Formula & Space group & System & Theory & θD^el [K] \\
\hline
RuSiTe4 & No. 14 & (1,1) superlattice & PET-OMat-S (machine-learned potential) & 232.3 \\
Ca2Pd2In & Immm & - & PET-OMAD-S (machine-learned potential) & 250.8 \\
SnPbBiSbO4Cl2 & No. 38 & (1,1) superlattice & MACE-MPA-0 (machine-learned potential) & 187.3 \\
OsRuN4 & P2/m & 1 + 1 superlattice & PET-OMat-S (machine-learned potential) & 639.0 \\
Sr2Y2CuAgSeSTe4 & No. 38 & (1,1) superlattice & MACE-MPA-0 (machine-learned potential) & 220.0 \\
Pt-Au-Ni-Ga compound PtAuNiGa & No. 129 & (1,1) superlattice & DFT-PBEsol & 251.6 \\
Ca2Pb2AsP & No. 99 & - & DFT-HSE06 & 213.9 \\
Sr4AgAuO4F2 & No. 12 & - & DFT-PBEsol & 197.2 \\
chromium titanium hafnium carbide (CrTi2HfC4) & No. 8 & - & MACE-MPA-0 (machine-learned potential) & 734.7 \\
Sr2Ag2Bi2Se3S3 & No. 6 & (1,1) superlattice & SevenNet-0+D3(BJ) (machine-learned potential) & 182.7 \\
barium copper silver antimonide (Ba2CuAgSb2) & No. 187 & (1,1) superlattice & PET-OMat-S (machine-learned potential) & 213.9 \\
V2Cu2AlIn & P4mm & 1 + 1 superlattice & PET-OMat-S (machine-learned potential) & 398.5 \\